Computed values

When Mo at the Al position in α-alumina [R-3c, No. 167] (charge +1, spin 1, about C1 symmetry, nucleus: Al with 6 O at 1.82 to 2.01 Å, 2.87 Å from the atom with the most spin) is calculated with DD-PBE0 on HSE06 geometries (remark: the isotropic part lacks core polarization), the isotropic ²⁷Al hyperfine coupling a is 5.63 MHz and the axial ²⁷Al hyperfine coupling b (A∥ = a + 2b) is 0.81 MHz.

When Si at the Al position paired with the N self-interstitial in wurtzite aluminum nitride [P6_3mc, No. 186] (charge -1, spin 1/2, about C1 symmetry, nucleus: Al with 4 N at 1.89 to 1.91 Å, 2.69 Å from the atom with the most spin) is calculated with HSE (remark: this charge is never the stable one; the isotropic part lacks core polarization), the isotropic ²⁷Al hyperfine coupling a is -3.62 MHz and the axial ²⁷Al hyperfine coupling b (A∥ = a + 2b) is 6.86 MHz.